Simulation summary

r2SCAN predicts that an O atom (bonded to 1 In, 1 Ga and 2 Zn; 2.99 Å from the defect) at an O vacancy holding one H (charge -1; as H on metal; the missing O was bonded to 1 Ga and 3 Zn; nearest metals Zn at 2.0 Å, Ga at 2.0 Å, In at 2.1 Å, Zn at 2.8 Å and Ga at 2.9 Å) in a-InGaZnO4 obtained at a quenching rate of 3 K ps⁻¹ (remark: such values missed their lab check; a learned potential made the glass; metals trap two of the electrons, and in HSE06 such forms are almost never as stable as charge +1) has a ¹⁷O C_Q of -1.79 MHz and an EFG tensor asymmetry of 0.81.